With r²SCAN with semicore states, we obtain for a Zn atom (bonded to 4 O at 1.90 to 2.09 Å) in a-Ga-Zn-O (cation ratio Ga:Zn = 1:2) (defect-free, quenched sample 3) (remark: such values missed their lab check; a learned potential made the glass) a nuclear quadrupole coupling constant C_Q of ⁶⁷Zn of 18.6 MHz. With rev-vdW-DF2, we obtain for the formation of MoN* and HBr* from MoNBr* and H* on the (001) facet of β-Mo2N terminated by both molybdenum and nitrogen (remark: this method missed its lab check; the path's real top is probably higher; only an estimate, as no saddle converged; the top lies below the separated reactants or products) an activation barrier with respect to the separately adsorbed reactants of 2.58 eV. Calculations on an O atom (bonded to 3 In and 1 Zn; 3.81 Å from the defect) at interstitial H (charge -1; as a hydroxyl; nearest metals Zn at 2.5 Å, Zn at 2.6 Å, Zn at 2.6 Å, In at 2.7 Å and In at 2.8 Å) in a-In-Zn-O (cation ratio In:Zn = 2:1) with LAK on r²SCAN geometries (remark: such values missed their lab check; a learned potential made the glass; it may ionize in a larger cell; metals trap two of the electrons, and in HSE06 such forms are almost never as stable as charge +1) yield an oxygen-17 quadrupolar coupling C_Q of -1.68 MHz. With r²SCAN+rVV10, we obtain for the band of the bend of OH bonded to two Hf (the 2nd highest in wavenumber of 5 such; one mode per cell) at the reacting site after the step O-H* + (O)2HfCl2* → (O)3HfCl* + HCl (earlier: HfCl4 binds at O-H and loses Cl as HCl, then the grafted group loses Cl as HCl to another O-H; one surface proton had also moved) on hydroxylated monoclinic HfO2(001), with 7.6 bridging OH per nm² (1.1 nm² cell) (remark: such values missed their lab check in r2SCAN+rVV10; the product may have lower forms) a harmonic vibrational frequency of 1106 1/cm and a harmonic vibrational frequency upon H-to-D isotopic substitution of 802 1/cm. With r²SCAN ΔSCF on HSE06 geometries, we obtain for an added F atom (bonded to 1 Ga at 1.92 Å; 2.9 Å into the In0.5Ga0.5As from the interface) at an As dangling bond (backed by two Ga and one In) with added F (charge -2; 1.7 Å into the In0.5Ga0.5As from the interface) in a stack of Al2O3/In0.5Ga0.5As(110) (remark: atoms' shifts narrowly missed their lab check; one small model of the interface; the alloy is an ordered stand-in; the passivant doesn't stay bonded at the defect; the defect has rebonded away from its first site) a F 1s line position on the binding-energy scale (In0.5Ga0.5As VBM at zero, calibrated to one measured line) of 683.11 eV. Calculations on NH3-assisted hydrolysis of the Si–N bond in the silicon oxynitride cluster model Si(OSiH3)2(NH2)-NHSiH3 in aqueous solution (3 further explicit waters, etchant at 1 mol/L, associative path) with B3LYP-D4/C-PCM (remark: this method missed its lab check; probably overstates the barrier, as another protonated group would leave first; ωB97M-V's Si-N barriers are far below those from measured etch rates) yield a free-energy increase ΔG at 25 °C between the two states identified by ωB97M-V as setting the barrier of 30.7 kJ/mol. Calculations on Si0.5Ge0.5(100) p(2×2) buckled-dimer surface with 6.5 O atoms nm⁻² adsorbed on the initially clean surface (1.23 nm² cell) with r²SCAN+rVV10 (remark: a rebuilt layer, which a real surface needn't reach; one random arrangement of the alloy) yield a pre-modification mean Bader charge of surface Si that becomes bonded to 1 added O of 0.10 e, a Q_Bader (mean, after modification) of surface Si bonded to 1 added O of 0.97 e, an average bond length d_avg of unbroken back bonds to Ge and Si (pre-modification, surface Si that bonds to 1 added O) of 2.382 Å and an average length of intact back bonds to Ge and Si after modification, for surface Si bonded to 1 added O of 2.448 Å. Calculations on the band of the rock of NH2 bonded to two Ru (2 modes per cell) at the reacting site after the step N2H4 → NH2* + NH2* (N2H4 dissociates at its N-N bond) on clean Ru(0001) (1.0 nm² cell) with rev-vdW-DF2 (remark: such values missed their lab check in r2SCAN+rVV10; the product may have lower forms) yield an ω_harm (intensity-weighted mean) of 631 1/cm. With LAK, we obtain for interstitial fluorine in an a-SiO2 stack contacted on both sides by TaN(001) electrodes, with an O excess of 4.0 nm⁻² (1.7 Å from the electrode's outer plane at interface 1, 8.0×10¹³ per cm²) (remark: one site in one model) a number of electrons transferred from the defect to the electrode (Bader) of -0.53 and a Bader charge on F of -0.73 e. Calculations on the manganese-magnesium pair (Mn(Ga)–Mg(Ga)) in wurtzite GaN in P6_3mc, no. 186 (in its lowest form at each charge) with HSE06 (remark: not checked against measurements) yield a (0/-1) CTL above the VBM of 1.35 eV, a ∂(ε(0/-1) − E_VBM)/∂P of 14 meV/GPa and a d[EC − ε(0/-1)]/dP of 24 meV/GPa. Calculations on an O atom (bonded to 3 Ga at 1.85 to 1.99 Å) in a-Ga2O3 (defect-free, quenched sample 7) with r²SCAN with semicore states (remark: such values missed their lab check; a learned potential made the glass) yield an oxygen-17 quadrupolar coupling C_Q of 5.07 MHz. Calculations on Ti 3-mer on clean Si(100) reconstructed p(2×2) with buckled dimers (lowest form found, unreacted with the surface) with r²SCAN+rVV10 (remark: this method missed its lab check; may include a change of the surface itself; an atom lies within the surface; the intact adatom is only metastable; rests on an intact structure that is metastable against reacting with the surface; the flat form isn't level) yield an energy gain per atom on clustering of isolated adatoms (positive if clustering is favourable) of -0.31 eV and an energy cost of splitting off one atom as an isolated adatom of -0.10 eV. With RPBE at r²SCAN's lattice, we obtain for the aluminum self-interstitial in wurtzite AlN (charge +3, Cs symmetry, local vibrational mode: the 2nd highest of 2, mostly of atoms other than the defect's Al, in a phonon gap) (remark: its lab check passed, but had no case like this) a harmonic frequency of 592 1/cm. Calculations on the reaction MoHCp(CO)3* + H* → MoCp(CO)3* + H2* on Mo(110) precovered with 11.4 H per nm² (1.75 nm² cell) with r²SCAN+rVV10//rev-vdW-DF2 (remark: the same calculation in rev-vdW-DF2 missed its lab check on clean surfaces' barriers; it may split as it lands; the barrier may be far too high, as the path may not begin at the reactant's lowest pose; only an estimate, as no saddle converged) yield an activation barrier with respect to the separately adsorbed reactants of 0.90 eV. With r²SCAN+rVV10, we obtain for the etch reaction CuCl2(s) + SMe2(g) → CuCl2(SMe2)(g) of CuCl2 (bulk) in C2/m an overall reaction energy per removed atom of 0.60 eV. Calculations on lanthanum on the antimony site in stibnite Sb2S3 in Pnma, no. 62 (on the 4c site with 6 S neighbours at a mean 2.84 Å) with r²SCAN+rVV10 yield a d_min(La–S), q = +2 of 2.86 Å, an off-centre displacement of the La atom at charge +2 of 0.74 Å, a d_min(La–S), q = 0 of 2.90 Å, an off-centre displacement of the La atom at charge 0 of 0.52 Å, a d_min(La–S), q = -2 of 2.89 Å and an off-centre displacement of the La atom at charge -2 of 0.57 Å. Calculations on an O atom (bonded to 4 Zn; 2.60 Å from the defect) at interstitial H (charge -1; as H on metal; nearest metals Zn at 1.7 Å, In at 1.9 Å, Zn at 2.7 Å, Zn at 2.8 Å and Zn at 3.0 Å) in amorphous In-Zn oxide (In:Zn = 1:5) with LAK on r²SCAN geometries (remark: such values missed their lab check; a learned potential made the glass; usually not the lowest form at this charge; includes a lasting rearrangement of the glass) yield an oxygen-17 quadrupolar coupling C_Q of -2.65 MHz. Calculations on an O vacancy (charge 0; 2.7 Å into the amorphous Al2O3 from the interface at the Ga face (0001) of Al0.25Ga0.75N; nearest its centre are Al at 1.5 Å, Al at 1.7 Å and Al at 1.9 Å) in a stack of Al2O3/Al0.25Ga0.75N(0001) with PBEsol on HSE06 geometries (remark: atoms' shifts narrowly missed their lab check; one small model of the interface; the glass has partly ordered; atoms move off their sites) yield an initial-state O 1s BE with the defect minus that without it, for one atom 2.6 Å from the defect center of -0.27 eV, an initial-state O 1s BE with the defect minus that without it, for one atom 2.7 Å from the defect center of 0.60 eV, an initial-state O 1s BE with the defect minus that without it, for one atom 2.8 Å from the defect center of 0.22 eV, an initial-state Al 2p BE with the defect minus that without it, for one atom 3.0 Å from the defect center of -0.07 eV, an initial-state O 1s BE with the defect minus that without it, for one atom 3.0 Å from the defect center of -0.24 eV and an initial-state O 1s BE with the defect minus that without it, for one atom 3.1 Å from the defect center of -0.12 eV. Calculations on the reaction Zn-O + HCl → Zn-Cl + H-O of one molecule with one Zn-O bond in amorphous Zn2SiO4 (at one 1.95 Å bond picked as typical, with the attacked Zn bonded to 4 O, and the leaving O to 1 Si and 2 Zn at angles of 109° and 135° to the bond, in the product) with r²SCAN+rVV10 (remark: a learned potential made the glass; other bonds change too; the molecule falls apart with no barrier) yield a distance between the attacked Zn and the leaving O of 2.92 Å, a r(Zn_attacked–Cl_molecule) of 2.35 Å, a distance d(Cl–H) between the molecule's Cl and the H being transferred of 2.68 Å and an interatomic distance between the departing O and the migrating H of 1.00 Å. With r2SCAN, we obtain for boron diffusing interstitially in zircon (ZrSiO4) (path: the lowest for long-range travel, charge -1) (remark: a rival form or path lies close; not checked against measurements) a minimum eigenvalue of ΔPij = Pij(saddle) − ⟨Pij(ground state)⟩, averaged over orientations, P being the elastic dipole tensor (positive for expansion) of -17.6 eV, a ΔP2 (ΔP1 ≤ ΔP2 ≤ ΔP3), principal values of the saddle-point elastic dipole minus the orientation-averaged ground-state dipole, positive = expansive of -6.3 eV and a largest eigenvalue of ΔPij = Pij(saddle) − ⟨Pij(ground state)⟩ averaged over orientations (positive for lattice expansion) of 7.9 eV. Calculations on the reaction O-Zr(MeCp)2(OMe)* + O3 → O-Zr(MeCp)(OMe)(MeCpO3)* (oxidant's insertion; following O-H* + Zr(MeCp)2Me(OMe) → O-Zr(MeCp)2(OMe)* + CH4; the grafted Zr is bonded to one O of the surface) on OH-terminated α-cristobalite SiO2(101), 4.9 single SiOH/nm² (1.63 nm² cell) with transition-state theory on HSE06-D3(BJ)//r²SCAN+rVV10 (remark: not checked against measurements; one determinant describes ozone poorly) yield a decadic logarithm of the rate per available site in 1/s, from the gas phase over the barrier, at 1 Torr and 100 °C of 1.9, a decadic logarithm of the rate per available site in 1/s, from the gas phase over the barrier, at 1 Torr and 200 °C of 1.7, a decadic logarithm of the rate per available site in 1/s, from the gas phase over the barrier, at 1 Torr and 300 °C of 1.5, a decadic logarithm of the rate per available site in 1/s, from the gas phase over the barrier, at 1 Torr and 400 °C of 1.5, a log10 k_ads→TS (k in s⁻¹) at 100 °C of 11.5 and a log10 k_ads→TS (k in s⁻¹) at 200 °C of 11.8. With PBEsol, we obtain for a (101) superlattice of rutile TiO2 and SnO2 (1 and 3 cation planes in turn, stress-free, space group Pc, the ideal rutile cell's axes) (remark: not checked against measurements) a cell length a of 4.724 Å, a b of 4.732 Å, a c of 3.153 Å, a unit-cell volume per formula unit (V/Z) of 35.24 Å^3 and a largest deviation of α, β or γ from 90° of 0.1 degrees. With r²SCAN on HSE06 geometries, we obtain for the hydrogen-hydrogen pair (H(i)–H(i)) in C-type Y2O3 (charge -1, spin 1/2, about C3 symmetry) (remark: this charge is never the stable one) a net unpaired spin on all hydrogen atoms combined of 0.59 electrons, a net unpaired spin on all oxygen atoms combined of 0.41 electrons and a net unpaired spin on all yttrium atoms combined of 0.00 electrons. With r²SCAN + T-matrix and Boltzmann transport, we obtain for interstitial Zn in zinc-blende GaSb in F-43m (neutral, 1e20 defects/cm³) (remark: this method missed its lab check) a mean phonon-defect scattering rate τ⁻¹ at a frequency of 0.5 THz of 0.15 ns⁻¹, a mean phonon-defect scattering rate τ⁻¹ at a frequency of 1 THz of 8.9 ns⁻¹, a mean phonon-defect scattering rate τ⁻¹ at a frequency of 1.5 THz of 74 ns⁻¹, a mean phonon-defect scattering rate τ⁻¹ at a frequency of 2 THz of 53 ns⁻¹ and a mean phonon-defect scattering rate τ⁻¹ at a frequency of 3 THz of 77 ns⁻¹.